Computed values

* ordered ZnSe0.4Te0.6 (100) (No. 44), 4.2 Å film: HSE12+SOC (remark: doubtful: it includes the strain energy of another functional's geometry) surface energy 0.23 J/m²
* rock-salt ruthenium monohydride (110), 9.8 Å film: BLYP (remark: doubtful: it includes the strain energy of another functional's geometry) surface energy 1.46 J/m²
* YPdNiIn (110) (No. 216), 4.6 Å film: HSE (remark: doubtful: it includes the strain energy of another functional's geometry) surface energy 0.96 J/m²
* ordered Cd0.2Hg0.8Te (100) (No. 44), 9.2 Å film: GGA-PBEsol (remark: doubtful: the cells may differ in a second way, such as a distortion that only some of them made, so their differences needn't come from the stated change) surface energy 0.19 J/m²
* YPt2Ga (11-20) (No. 194), 10.8 Å film: HSE (remark: doubtful: it includes the strain energy of another functional's geometry) surface energy 1.41 J/m²
* Ta2Mo (100) (No. 12), 12.0 Å film: N12 (remark: doubtful: it includes the strain energy of another functional's geometry) surface energy 3.31 J/m²
* AuCu2 (110) (No. 139), 6.5 Å film: MACE-MPA-0 (machine-learned potential) surface energy 0.94 J/m²
* CrRh3 (311) (No. 221), 6.8 Å film: LDA (remark: doubtful: it includes the strain energy of another functional's geometry) surface energy 3.18 J/m²
* SrLaIr2Ga2 (11-20) (No. 164), 6.4 Å film: HSE (remark: doubtful: it includes the strain energy of another functional's geometry) surface energy 1.16 J/m²
* ordered InP0.8Sb0.2 (100) (No. 44), 8.5 Å film: LDA (remark: doubtful: it includes the strain energy of another functional's geometry) surface energy 0.72 J/m²
* ZrAuIn (P63mc), (11-20) surface, 11.4 Å film: HSE (remark: doubtful: it includes the strain energy of another functional's geometry) surface energy 1.66 J/m²
* CdHgS2 (R-3m), (10-10) surface, 4.7 Å film: r²SCAN surface energy 0.58 J/m²
* Ti2ZnAl3 (P63/mmc), (10-10) surface, 8.9 Å film: r2SCAN+rVV10 surface energy 1.95 J/m²
* lithium borocarbide (11-20) (No. 194), 5.5 Å film: revTPSS (remark: doubtful: it includes the strain energy of another functional's geometry) surface energy 2.73 J/m²
* Sc3SnO (100) (No. 127), 12.3 Å film: optB88-vdW (remark: doubtful: it includes the strain energy of another functional's geometry) surface energy 1.50 J/m²
* Hf4C2SbAs (11-20) (No. 187), 5.1 Å film: PET-MAD-S 1.6 (machine-learned potential) surface energy 2.24 J/m²
* MoAl4 (100) (No. 87), 6.5 Å film: TM (remark: doubtful: it includes the strain energy of another functional's geometry) surface energy 2.24 J/m²
* MgTaRh2 (P4/mmm), (110) surface, 8.6 Å film: PBEsol+SOC surface energy 2.00 J/m²
* MgCdS2 (Pmc21), (110) surface, 14.1 Å film: GGA-PBEsol surface energy 0.49 J/m²
* zinc oxide (11-20) (No. 160), 9.7 Å film: GAM (remark: doubtful: it includes the strain energy of another functional's geometry) surface energy 1.01 J/m²
* zinc metatitanate (001) (No. 2), 10.0 Å film: rigid-ion Morse (force field) surface energy 0.91 J/m²
* GaAlN2 (Pna21), (010) surface, 9.4 Å film: CHGNet 0.3.0 (machine-learned potential) surface energy 1.36 J/m²
* PuRu (110) (No. 221), 7.0 Å film: LDA (remark: doubtful: it includes the strain energy of another functional's geometry) surface energy 1.48 J/m²
* Ti4FeZn (P4/mmm), (110) surface, 4.2 Å film: PBEsol+SOC surface energy 2.06 J/m²
* tristrontium dibismuthide (0001) (No. 167), 10.8 Å film: r2SCAN+SOC (remark: doubtful: it includes the strain energy of another functional's geometry) surface energy 0.44 J/m²
* TiRhAs (10-10) (No. 189), 22.3 Å film: PET-OMAD-S (machine-learned potential) surface energy 1.96 J/m²
* Y2NiZn (110) (No. 123), 7.2 Å film: HISS (remark: doubtful: it includes the strain energy of another functional's geometry) surface energy 1.22 J/m²
* MgAg2Cu (100) (No. 119), 5.9 Å film: GGA-PBEsol surface energy 1.18 J/m²
* MoFe4 (001) (No. 139), 14.5 Å film: GGA-PBEsol surface energy 3.01 J/m²
* TiNi4 (110) (No. 87), 7.9 Å film: r²SCAN surface energy 2.64 J/m²
* LiYCu2P2 (P-3m1), (10-10) surface, 13.6 Å film: PET-OMAD-S (machine-learned potential) surface energy 1.64 J/m²
* TaVGe (Pnma), (010) surface, 3.4 Å film: GGA-PBEsol surface energy 2.62 J/m²